Calculated properties

distorted cubic TaN(100) without adsorbates, surface Ta atom (bonded to 5 N, and to Xe of the adsorbate; 0.7 Å below the adsorbate-free surface's top heavy atom) beside reacted XeF2 (split into Xe (on Ta) and 2 × F (on Ta)), surface concentration Γ = 0.65 nm⁻² by PBEsol ΔSCF on r²SCAN+rVV10 geometries (remark: its lab check passed, but had no case like this; the thin slab distorts; the surface is metastable, as it has a lower form; the slab is probably too thin, so it may be 0.4 eV off; its calibration, in a metal, may not carry over; other products may be lower) -> binding energy Eb of the tantalum 4f7/2 level with respect to the Fermi energy after calibration to one experimental line 23.82 eV